* MnO<sub>7</sub>SeW (P2<sub>1</sub>/c, #14): r2SCAN+U+rVV10 density ρ 6.01 g/cm^3, energy relative to the most stable decomposition products 59 meV/atom
* Ni7B (Cmcm): r2SCAN density ρ 8.85 g/cm^3, energy relative to the most stable decomposition products 61 meV/atom, atomisation energy per atom 4.90 eV atom⁻¹, density of states at the Fermi energy 1.09 per eV per atom
* manganese silicon nitride (Pna2<sub>1</sub>, #33), transition: Néel: HSE06 fit to orders, Monte Carlo antiferromagnetic ordering temperature T_N by HSE06 total-energy mapping 445 K [experiment: Néel temperature = 490 K]
* Ba<sub>9</sub>O<sub>27</sub>Ta<sub>8</sub>Ti (P4/mmm, #123): r2SCAN largest local moment 0.48 μ_B, saturation magnetic polarisation J<sub>s</sub> 0.01 T, magnitude of the spin polarization at the Fermi level 8 %, ferromagnetic stabilization energy relative to the lowest competing magnetic order 21 meV per magnetic atom
* IrKO<sub>4</sub> (I4<sub>1</sub>/a, #88): r2SCAN average volume per atom 17.0 A^3/atom
* Ca<sub>11</sub>Fe<sub>2</sub>O<sub>14</sub> (P-3m1, #164): r2SCAN+U computed direct gap E<sub>g</sub>^dir 2.04 eV
* BeHgO<sub>2</sub> (P2<sub>1</sub>, #4): r2SCAN+rVV10 average volume per atom 12.1 A^3/atom
* Mg<sub>5</sub>Ru<sub>8</sub>Sb<sub>3</sub> (Pm-3m, #221), spin-paired calculation: r2SCAN+rVV10 heat of formation -0.11 eV atom⁻¹